Computed values

At the RPBE ΔSCF on r²SCAN+rVV10 geometries level, a surface Co atom (bonded to 9 Co, and to C of the adsorbate; level with the adsorbate-free surface's top heavy atom; one of 2 alike) beside intact adsorbed C2H4 on bare Co(0001) (coverage 1.19 per nm²) (remark: about the mean of a spin-split line) shows a Co 2p3/2 binding energy shift relative to the substrate peak of -0.14 eV.